When PbScO2 (space group No. 166) is calculated with DFT (r2SCAN), the formation energy is -2.62 eV/atom.
When GeAs (space group No. 176) is calculated with DFT (r2SCAN), the formation energy is -0.04 eV/atom.
When Fe4GaAl3 (space group No. 65) is calculated with DFT (r2SCAN), the formation energy is -0.17 eV/atom.
We ran DFT (r2SCAN) on Ti25Pd27Sn26 (space group R3) and found that its formation energy is -0.60 eV/atom.
We ran hybrid DFT (HSE06) on BeSiN2 (space group No. 29) and found that its formation energy is -1.31 eV/atom.
We ran r2SCAN+rVV10 on UB6O12 (space group No. 148) and found that its formation energy is -2.63 eV/atom.
We ran DFT (r2SCAN) on Hf5Ge4 (space group No. 62) and found that its formation energy is -0.76 eV/atom.
When LuV30C30H (space group No. 148) is calculated with DFT (r2SCAN), the formation energy is -0.53 eV/atom.
When Ba2WO2N2 (space group No. 62) is calculated with DFT (r2SCAN), the formation energy is -1.97 eV/atom.
When SiO2 (space group No. 2) is calculated with r2SCAN+rVV10, the formation energy is -3.01 eV/atom. Measurements on SiO2 (phase not stated) find a formation enthalpy of -910 kJ/mol (298 K).
When Sc3Bi2Se (space group No. 70) is calculated with DFT (r2SCAN), the formation energy is -1.13 eV/atom.
When Fe3Au2Al2 (space group No. 139) is calculated with DFT (r2SCAN), the formation energy is -0.09 eV/atom.
When Zr3Fe4Ge2Si2 (space group No. 71) is calculated with DFT (r2SCAN), the formation energy is -0.58 eV/atom.
We ran r2SCANh on NiHf(BO3)2 (space group No. 148) and found that its formation energy is -2.75 eV/atom.
When KNb8O14 (space group No. 55) is calculated with DFT (r2SCAN), the formation energy is -2.67 eV/atom.
When CuZnAl2Si3BN8 (space group Pc) is calculated with hybrid DFT (HSE06), the formation energy is -1.00 eV/atom.
We ran DFT (r2SCAN) on Mn4AlB5 (space group Pmmm) and found that its formation energy is -0.29 eV/atom.
We ran r2SCAN+rVV10 on CsYCdS3 (space group No. 63) and found that its formation energy is -1.70 eV/atom.
We ran DFT (r2SCAN) on W3PtC2 (space group No. 187) and found that its formation energy is -0.15 eV/atom.
When MgPtO2(OH)2 (space group No. 15) is calculated with DFT (r2SCAN), the formation energy is -1.45 eV/atom.
We ran hybrid DFT (HSE06) on SrEuCu4O8 (space group No. 119) and found that its formation energy is -1.29 eV/atom.
When BaVO2(AsO4) (space group P21/c) is calculated with DFT (r2SCAN), the formation energy is -2.39 eV/atom.
When Zr5Cd4PbB8 (space group No. 164) is calculated with DFT (r2SCAN), the formation energy is -0.70 eV/atom.
When MnBr3 (space group No. 70) is calculated with r2SCAN+rVV10, the formation energy is -0.93 eV/atom.